{"compound": "LaY3Zr4O14", "space_group": "R-3m", "method": "r2SCAN meta-GGA", "average electron effective mass [m₀]": 0.78}
{"compound": "InGaSe2", "space_group": "P-3m1", "system": "free-standing 2D crystal, 1L", "method": "DFT-LDA", "remark": "doubtful", "EA [eV]": 4.61}
{"compound": "FeNiB2", "space_group": "Pmn21", "method": "DFT (PBE)", "unit-cell parameter a [Å]": 3.069, "lattice constant b [Å]": 5.225, "unit cell dimension c [Å]": 3.967, "density ρ [g/cm³]": 7.107, "mean nearest-neighbour distance [Å]": 1.969, "shortest interatomic distance d_min [Å]": 1.843}
{"compound": "HfTiTe10", "space_group": "Amm2", "system": "free-standing 2D crystal, 2-layer", "method": "PBE+D3(BJ)", "remark": "doubtful", "density of electronic states g(E) within roughly 0.2 eV on either side of the Fermi level [states/eV per atom]": 0.098}
{"compound": "A15 V3Ir", "space_group": "Pm-3n", "system": "Ni substituting for Ir, 25% Ni", "method": "LAK", "density of electronic states g(E) within roughly 0.4 eV on either side of the Fermi level [states/eV per atom]": 0.807}
{"compound": "A15 Nb3Al", "space_group": "Pm-3n", "system": "Mo substituting for Nb, 1 in 24", "method": "DFT (PBEsol)", "unit-cell parameter a [Å]": 5.131, "mean dopant-site bond length (CN = 14) [Å]": 2.962, "atomic volume change ΔΩ/Ω0 [%]": -0.520}
{"compound": "ZrHf2GeO8", "space_group": "Pmm2", "method": "PBE+U", "hole conductivity effective mass (directional harmonic mean) [m₀]": 2.977}
{"compound": "RhNiAs(100)", "space_group": "P4/nmm", "system": "12.4 Å thick film", "method": "DFT (PBEsol)", "specific surface energy [J/m^2]": 1.78}
{"compound": "Sc2Au2SnGe", "space_group": "P-4m2", "method": "PET-OMat-S (machine-learned potential)", "heat of formation [eV atom⁻¹]": -0.73}
{"compound": "InAlAsBi(11-20)", "space_group": "R3m", "system": "15.6 Å thick film", "method": "DFT (PBE)", "EA [eV]": 4.28}
{"compound": "Ga2AlN3", "space_group": "P3m1", "system": "neutral Al vacancy (site 1 of 2), 36-atom cell, from the pure elements", "method": "DFT (PBE)", "remark": "doubtful: the run may have ended in a false, metastable or unconverged electronic or spin state", "energy of formation [eV]": 9.03}
{"compound": "CuTiO2(11-20)", "space_group": "R-3m", "system": "7.3 Å thick film", "method": "DFT (PBEsol)", "specific surface energy [J/m^2]": 1.12}
{"compound": "PtPdSe4", "space_group": "P2/m", "system": "neutral missing Pt atom, 24-atom supercell, elemental reference states", "method": "rVV10", "remark": "doubtful: the cell, or its vacuum, may be too small for this result", "energy of formation [eV]": 2.22}
{"compound": "magnesium titanate", "system": "free-standing 2D crystal", "method": "DFT (PBEsol)", "EA [eV]": 1.65}
{"compound": "TiV3Al2C2", "space_group": "P3m1", "system": "Al-site Ge (next to 6 Al and 6 V), 1/8 substitution", "method": "r2SCAN meta-GGA", "ΔE_sub [eV]": 0.19}
{"compound": "WMoS3Se", "space_group": "P3m1", "system": "neutral S vacancy (site 2 of 6), 36-atom cell", "method": "HSE06@PBE", "calculated widest band gap in the vicinity of the Fermi level [eV]": 0.974, "calculated highest occupied to lowest unoccupied eigenvalue gap [eV]": 0.974}